Simulation summary

Calculations on one impact of a neutral 50 eV Ar atom on rearranged form of amorphous SiO2 with F (incident along the normal, aimed at a point 0.1 Å from the middle of the widest gap between the top atoms, on a line that passes 1.84 Å from F 0.5 Å below the top and 1.56 Å from O 1.2 Å below the top, slab at 0 K) with r2SCAN molecular dynamics (remark: one trajectory, not a mean; a learned potential made the glass) yield an energy of the most energetic F recoil in the target of 1.36 eV.